Calculated properties

formula & symmetry & case & theory & remark & heat of formation [eV/atom] \\
\hline
tetragonal Mn₃Ta₂Hf & I4/mmm, No. 139 & I4/mmm site ordering, fraction of unlike pairs = 56% & MACE-MPA-0 (machine-learned potential) & - & -0.27 \\
tetragonal Ga₂IrNb₅ & I4/mmm, No. 139 & - & MACE-MPA-0 (machine-learned potential) & - & -0.25 \\
Sn3S2Se4 & P-3m1 & P-3m1 order with 17% unlike pairs & r2SCAN+D3(BJ) & - & -0.48 \\
trigonal Ti₂TaS₄Se₂ & P3m1, No. 156 & - & r2SCAN+D3(BJ) & doubtful: it includes the strain energy of another functional's geometry & -1.25 \\
rhombohedral In₂SnSe₄ & R3m, No. 160 & R3m site ordering, fraction of unlike pairs = 10% & PET-MAD-S 1.6 (machine-learned potential) & doubtful: it includes the strain energy of another functional's geometry & -0.57 \\
monoclinic Hg₄CdSe₃Te₂ & Cm, No. 8 & - & BEEF-vdW & - & -0.15 \\
rhombohedral SnZn₂GeO₆ & R3, No. 146 & - & r²SCAN & - & -1.75 \\
tetragonal Rh₂MnGe₄ & P4/mmm, No. 123 & - & BEEF-vdW & - & -0.15 \\